## monoclinic LiO2Y [P21/c]
DFT (r2SCAN) results
density: 4.09 g/cm³
energy above competing phases: 15 meV/atom
cohesive energy: 6.00 eV/atom
measured: LiO2Y (phase not stated): density 4.12 g/cm³